Computed values

- CaVO3 in P-1, (010) surface, ending in O over VO, from the bulk band edges: HSE E<sub>vac</sub> − E<sub>CBM</sub> 4.53 eV
- MgFeAlO<sub>4</sub> in P4<sub>1</sub>22, No. 91, (001) surface, terminated by half a plane of Mg, with O beneath, from the bulk band edges: r2SCAN+U E<sub>vac</sub> − E<sub>CBM</sub> 3.42 eV
- YAgTe<sub>2</sub> in P-42<sub>1</sub>m, No. 113, (101) surface, Te-terminated, with AgTe beneath, from the bulk band edges: r2SCAN+rVV10 E<sub>vac</sub> − E<sub>CBM</sub> 4.18 eV
- brannerite-type zinc metavanadate, (100) surface, terminated by half a plane of Zn, with O beneath, from the bulk band edges: HSE E<sub>vac</sub> − E<sub>CBM</sub> 4.59 eV
- ZnIn<sub>2</sub>SnSb<sub>4</sub> in I-42m, No. 121, (110) surface, ZnSnSb<sub>2</sub>-terminated, with Sb beneath, from the bulk band edges: HSE E<sub>vac</sub> − E<sub>CBM</sub> 4.44 eV
- Bi2O2Se in I4/mmm, (103) surface, ending in O over Bi, from the bulk band edges: r²SCAN E<sub>vac</sub> − E<sub>CBM</sub> 4.15 eV
- anhydrous thallium alum in P-3m1, No. 164, (01-12) surface, O-terminated, with O, S, 2 O, O, TlAl, O and S beneath, from the bulk band edges: r²SCAN E<sub>vac</sub> − E<sub>CBM</sub> 2.17 eV
- MgZnSe<sub>2</sub> in Pmn2<sub>1</sub>, No. 31, (010) surface, MgSe-terminated, with MgSe beneath, from the bulk band edges: HSE E<sub>vac</sub> − E<sub>CBM</sub> 3.50 eV
- 6H-A phase of Ba<sub>3</sub>NiSb<sub>2</sub>O<sub>9</sub>, (10-11) surface, BaO-terminated, with half a plane of Ni and BaO beneath, from the bulk band edges: r2SCAN+U E<sub>vac</sub> − E<sub>CBM</sub> 1.28 eV
- MgAgAs-type ScAuSn, (100) surface, terminated by half a plane of Au, with ScSn beneath, from the bulk band edges: HSE E<sub>vac</sub> − E<sub>CBM</sub> 3.74 eV
- Cd<sub>3</sub>ZnO<sub>4</sub> in Pmn2<sub>1</sub>, No. 31, (110) surface, ZnO-terminated, with CdO beneath, from the bulk band edges: r²SCAN E<sub>vac</sub> − E<sub>CBM</sub> 5.79 eV
- BaAu<sub>2</sub>P<sub>4</sub> in Fddd, No. 70, (012) surface, Au-terminated, with P beneath, from the bulk band edges: r²SCAN E<sub>vac</sub> − E<sub>CBM</sub> 3.96 eV
- SrAs in P-62m, No. 189, (11-20) surface, terminated by 2 Sr, with Sr and 6 As beneath, from the bulk band edges: HSE E<sub>vac</sub> − E<sub>CBM</sub> 1.60 eV
- YSc<sub>3</sub>O<sub>6</sub> in P2<sub>1</sub>/m, No. 11, (10-1) surface, ScO-terminated, with O beneath, from the bulk band edges: HSE E<sub>vac</sub> − E<sub>CBM</sub> 3.44 eV
- Sr<sub>2</sub>GaAsSe<sub>5</sub> in Cmc2<sub>1</sub>, No. 36, (100) surface, Sr<sub>2</sub>GaAsSe<sub>5</sub>-terminated, with Sr<sub>2</sub>GaAsSe<sub>5</sub> beneath, from the bulk band edges: r2SCAN+rVV10 E<sub>vac</sub> − E<sub>CBM</sub> 3.41 eV
- CuPt-ordered Ga<sub>2</sub>AsP, (01-18) surface, Ga<sub>2</sub>AsP-terminated, with Ga<sub>2</sub>AsP beneath, from the bulk band edges: r²SCAN E<sub>vac</sub> − E<sub>CBM</sub> 3.75 eV
- huntite-type cerium scandium borate, (01-12) surface, terminated by half a plane of O, with ScB, half a plane of O and O beneath, from the bulk band edges: r2SCAN+U E<sub>vac</sub> − E<sub>CBM</sub> 2.55 eV
- Ca<sub>2</sub>TiO<sub>4</sub> in Pnma, No. 62, (010) surface, terminated by half a plane of Ca, with O beneath, from the bulk band edges: r²SCAN E<sub>vac</sub> − E<sub>CBM</sub> 1.04 eV
- ZnIn<sub>2</sub>Te<sub>3</sub>Se in P1, No. 1, (001) surface, terminated by half a plane of In, with Te beneath, from the bulk band edges: HSE E<sub>vac</sub> − E<sub>CBM</sub> 3.95 eV
- BaCaMgF<sub>6</sub> in P-31c, No. 163, (10-12) surface, F-terminated, with 2 F beneath, from the bulk band edges: r²SCAN E<sub>vac</sub> − E<sub>CBM</sub> 1.18 eV
- AgInSeS in I2<sub>1</sub>2<sub>1</sub>2<sub>1</sub>, No. 24, (110) surface, AgInSe<sub>2</sub>-terminated, with S beneath, from the bulk band edges: HSE E<sub>vac</sub> − E<sub>CBM</sub> 4.91 eV
- CsDyZnSe3 in Cmcm, (010) surface, ending in Cs over 2 Se, from the bulk band edges: HSE (remark: 4f levels left out) E<sub>vac</sub> − E<sub>CBM</sub> 0.65 eV
- MgFeSi2O6 in C2/c, No. 15, (001)-oriented surface, terminated by O over O, O and Si, from the bulk band edges: HSE E<sub>vac</sub> − E<sub>CBM</sub> 1.89 eV
- MgHg2CdSe4 in I-42m, (102) surface, ending in MgHg2CdSe4 over MgHg2CdSe4, from the bulk band edges: r2SCAN+rVV10 E<sub>vac</sub> − E<sub>CBM</sub> 5.25 eV
- YB3O6 in Ibam, (010) surface, ending in B over O, from the bulk band edges: HSE E<sub>vac</sub> − E<sub>CBM</sub> 1.64 eV
- LaCuZnP<sub>2</sub> in P3m1, No. 156, (11-20) surface, LaCuZnP<sub>2</sub>-terminated, with LaCuZnP<sub>2</sub> beneath, from the bulk band edges: HSE E<sub>vac</sub> − E<sub>CBM</sub> 3.37 eV
- CaBiCuS3 in P21/m, (10-1) surface, ending in Ca over S, from the bulk band edges: r²SCAN E<sub>vac</sub> − E<sub>CBM</sub> 1.99 eV
- Ba4CaS5 in R-3m, (10-17) surface, ending in half a plane of Ca over S, from the bulk band edges: HSE E<sub>vac</sub> − E<sub>CBM</sub> 1.74 eV
- GeSe2 in Fdd2, (010) surface, ending in half a plane of Se over Ge, from the bulk band edges: HSE E<sub>vac</sub> − E<sub>CBM</sub> 4.47 eV
- HgP<sub>2</sub> in Pna2<sub>1</sub>, No. 33, (010) surface, P-terminated, with Hg beneath, from the bulk band edges: r²SCAN E<sub>vac</sub> − E<sub>CBM</sub> 3.71 eV
- monoclinic copper difluoride, (100) surface, F-terminated, with Cu beneath, from the bulk band edges: HSE E<sub>vac</sub> − E<sub>CBM</sub> 4.31 eV
- Sr<sub>3</sub>P<sub>14</sub> in P2<sub>1</sub>/c, No. 14, (010) surface, terminated by half a plane of SrP<sub>2</sub>, with P beneath, from the bulk band edges: HSE E<sub>vac</sub> − E<sub>CBM</sub> 2.17 eV